Within HSE06, the (100) surface of Ni4Cu3 (I4/mmm) (6.2 Å film) is found to have a theoretical bandgap energy of 0.0 eV.
A (010) slab of trigonal NiCa2C2 (P-3m1) (slab thickness = 8.9 Å) was studied in vdW-DF-C09, where its electronic density of states near the Fermi level (within about 0.2 eV) equals 0.491 states/eV per atom.
Within vdW-DF3-opt2, the neutral C vacancy (V_C) in trigonal Ta2CN (P-3m1) (32-atom host supercell) is found to have an electronic density of states near the Fermi level (within about 0.4 eV) of 0.437 states/eV per atom.
A neutral Ti-on-Pd antisite defect (Ti_Pd) (site 3 of 3) in trigonal Pd3Ti2Te8Se2 (P3m1) (45-atom host supercell) was studied in HSE06+D3(BJ), where its electronic density of states near the Fermi level (within about 0.4 eV) equals 0.380 states/eV per atom.
A (11-20) slab of hexagonal SnNi2Sb (P-6m2) (slab thickness = 5.9 Å) was studied in PBEsol+DMFT, where its highest long-lived on-site d-electron moment in the paramagnetic (PM) phase equals 0.059 μB, its maximum instantaneous local moment of a d shell equals 0.969 μB and its quasiparticle mass renormalization equals 1.207.
Within r²SCAN, a (110) slab of monoclinic PdPtTe4 (C2/m) (slab thickness = 4.0 Å) is found to have a WF of 4.5 eV.
B replacing Ge (B_Ge) in orthorhombic perovskite zinc metagermanate (on 1 of 8 sublattice sites) was studied in r²SCAN, where its total spin magnetic moment of the cell equals 1 μB and its highest spin moment of any atom equals 0.410 μB.
A (11-20) slab of rhombohedral ScRbTe2 (R-3m) (slab thickness = 10.6 Å) was studied in HSE06, where its electron affinity equals 2.7 eV.